DFT results

1. HfTi2Cr2N5 in R3m, #160, ordered, space group R3m, 30% unlike pairs: PBEsol (remark: not the ground state) density 7.931 g/cm³, mean distance to the nearest neighbour 2.087 Å, lattice constant a 3.029 Å, lattice constant c 70.86 Å
2. CuAsTe in Pbcn, #60: r2SCAN density 5.952 g/cm³, mean distance to the nearest neighbour 2.413 Å, lattice constant a 12.36 Å, lattice constant b 7.069 Å, lattice constant c 20.39 Å, mean distance from the Te site to its 4 nearest neighbours 2.571 Å
3. CsRb2ReO4 in P-42c, #112: PBEsol density 5.326 g/cm³, mean distance to the nearest neighbour 2.213 Å, lattice constant a 6.492 Å, lattice constant c 8.196 Å
4. BaFeSeO6 in P312: r2SCAN density 5.033 g/cm³, mean distance to the nearest neighbour 1.914 Å, lattice constant a 4.923 Å, lattice constant c 5.788 Å, mean distance from the Se site to its 6 nearest neighbours 1.812 Å
5. ordered Sn0.5Si0.5C7 in R3m, #160: r2SCAN density 4.405 g/cm³, mean distance to the nearest neighbour 1.601 Å, lattice constant a 2.645 Å, lattice constant c 58.79 Å, mean distance from the C site to its 4 nearest neighbours 1.666 Å
6. LiEuBi in P63/mmc, #194: PBEsol density 7.853 g/cm³, mean distance to the nearest neighbour 2.989 Å, lattice constant a 4.830 Å, lattice constant c 7.701 Å, mean distance from the Eu site to its 12 nearest neighbours 3.389 Å
7. Ga2SeTe2 in R3m, #160: r2SCAN+rVV10 density 6.154 g/cm³, mean distance to the nearest neighbour 2.695 Å, lattice constant a 3.872 Å, lattice constant c 59.07 Å, mean distance from the Ga site to its 6 nearest neighbours 2.768 Å
8. Cs2SiAsP in Ima2: HSE06 density 3.785 g/cm³, mean distance to the nearest neighbour 2.806 Å, lattice constant a 6.315 Å, lattice constant b 14.46 Å, lattice constant c 7.680 Å, mean distance from the Cs site to its 10 nearest neighbours 3.797 Å
9. YHfTaO6 in P-31c, #163: r2SCAN density 7.652 g/cm³, mean distance to the nearest neighbour 2.038 Å, lattice constant a 5.335 Å, lattice constant c 9.586 Å, mean distance from the Hf site to its 6 nearest neighbours 2.071 Å
10. Co6PtPd in Fm-3m, #225: PBEsol density 11.68 g/cm³, mean distance to the nearest neighbour 2.544 Å, lattice constant a 7.196 Å, mean distance from the Co site to its 12 nearest neighbours 2.544 Å
11. Ca2GdIr in Cmcm, #63: PBEsol density 6.290 g/cm³, mean distance to the nearest neighbour 2.837 Å, lattice constant a 3.922 Å, lattice constant b 12.42 Å, lattice constant c 9.317 Å, mean distance from the Gd site to its 2 nearest neighbours 2.674 Å
12. Ti2TaAlIr4Ru8 in Fmm2: r2SCAN density 13.71 g/cm³, mean distance to the nearest neighbour 2.669 Å, lattice constant a 7.687 Å, lattice constant b 7.707 Å, lattice constant c 15.38 Å, mean distance from the Ru site to its 12 nearest neighbours 2.720 Å
13. HfPtCuIn in P42/mmc: r2SCAN density 13.30 g/cm³, mean distance to the nearest neighbour 2.824 Å
14. LiTi2PbO6 in C2/c, #15: r2SCAN density 4.929 g/cm³, mean distance to the nearest neighbour 1.893 Å, lattice constant a 9.370 Å, lattice constant b 10.41 Å, lattice constant c 6.182 Å, β of the conventional cell 114.9 °
15. FeCu4S5 in I-4, #82: r2SCAN density 4.455 g/cm³, mean distance to the nearest neighbour 2.230 Å, lattice constant a 8.209 Å, lattice constant c 5.203 Å
16. NaCaLuF6 in P3, #143: HSE06 density 5.364 g/cm³, mean distance to the nearest neighbour 2.292 Å, lattice constant a 5.975 Å, lattice constant c 3.525 Å, mean distance from the Lu site to its 9 nearest neighbours 2.298 Å
17. selenium in C2/m, #12: r2SCAN+D3(BJ) density 4.820 g/cm³, mean distance to the nearest neighbour 2.348 Å, lattice constant b 5.111 Å, β of the conventional cell 91.52 °, mean distance from the Se site to its first shell of neighbours 2.348 Å [observed: Se (grey, P3121): density 4.8 g/cm³ (298 K)]
18. ordered SnS0.6Te0.4 in Immm, #71: r2SCAN density 5.684 g/cm³, mean distance to the nearest neighbour 2.939 Å, lattice constant a 4.255 Å, lattice constant b 6.098 Å, lattice constant c 21.28 Å, mean distance from the Sn site to its 6 nearest neighbours 3.026 Å
19. Lu2Pt2O7 in Fd-3m, #227: r2SCAN density 10.96 g/cm³, mean distance to the nearest neighbour 2.065 Å, lattice constant a 10.11 Å, mean distance from the Pt site to its 6 nearest neighbours 2.018 Å
20. Cd3MnTe4 in R3m, #160: HSE06 density 5.394 g/cm³, mean distance to the nearest neighbour 2.815 Å, lattice constant a 4.621 Å, lattice constant c 45.08 Å, mean distance from the Mn site to its 4 nearest neighbours 2.787 Å
21. TiCoPtAl in F-43m, #216, uniaxially strained by -1.2% along [001]: PBEsol density 10.04 g/cm³, mean distance to the nearest neighbour 2.605 Å, shortest distance from Ti to its first shell of neighbours 2.605 Å, longest distance from Ti to its first shell of neighbours 2.605 Å, mean transverse strain 0.572 %
22. AsSCl in P-1, #2: rVV10 density 3.221 g/cm³, mean distance to the nearest neighbour 2.357 Å, lattice constant a 3.957 Å, lattice constant b 6.119 Å, lattice constant c 6.531 Å, mean distance from the Cl site to its 3 nearest neighbours 2.906 Å
23. MoPtPdCu in F-43m: PBEsol density 13.37 g/cm³, mean distance to the nearest neighbour 2.650 Å, lattice constant a 6.119 Å, mean distance from the Mo site to its 8 nearest neighbours 2.650 Å
24. Sc3Co2Zn in P4/mmm, spins alternating (110) planes: PBEsol density 5.607 g/cm³, mean distance to the nearest neighbour 2.692 Å
25. Pd2Au2Sn in P3m1: r2SCAN density 12.75 g/cm³, mean distance to the nearest neighbour 2.688 Å, lattice constant a 4.463 Å, lattice constant c 5.477 Å, mean distance from the Pd site to its first shell of neighbours 2.736 Å
26. Ti2RhNiAg2Al2 in Fmm2, #42: r2SCAN density 7.262 g/cm³, mean distance to the nearest neighbour 2.571 Å, lattice constant a 8.640 Å, lattice constant b 8.686 Å, lattice constant c 12.85 Å
27. palladium in Im-3m, #229: r2SCAN density 11.70 g/cm³, mean distance to the nearest neighbour 2.697 Å, lattice constant a 3.114 Å, shortest distance from Pd to another atom 2.697 Å [observed: Pd (Fm-3m): density 12 g/cm³ (at STP)]
28. CoPtPb8 in C222, #21: r2SCAN density 11.84 g/cm³, mean distance to the nearest neighbour 2.812 Å, lattice constant a 6.669 Å, lattice constant b 12.27 Å, lattice constant c 6.554 Å, mean distance from the Pb site to its 2 nearest neighbours 2.859 Å
29. CdMnSSe in Pmm2, #25: PBEsol density 4.709 g/cm³, mean distance to the nearest neighbour 2.491 Å, lattice constant a 4.139 Å, lattice constant b 4.142 Å, lattice constant c 11.46 Å, mean distance from the Mn site to its 4 nearest neighbours 2.439 Å
30. C14H18Ag2Cl4N2 in C2/m, #12: HSE06+D3 density 2.057 g/cm³, mean distance to the nearest neighbour 1.302 Å, lattice constant a 17.72 Å, lattice constant b 6.815 Å, lattice constant c 8.118 Å, β of the conventional cell 109.6 °
31. Y2Sn in P4/nmm, #129: r2SCAN density 5.624 g/cm³, mean distance to the nearest neighbour 3.183 Å, lattice constant a 4.555 Å, lattice constant c 8.440 Å, mean distance from the Sn site to its 9 nearest neighbours 3.259 Å
32. Ca2ReRh3 in R-3m, #166: PBEsol density 9.092 g/cm³, mean distance to the nearest neighbour 2.683 Å, lattice constant a 5.519 Å, lattice constant c 11.95 Å, mean distance from the Re site to its 6 nearest neighbours 2.550 Å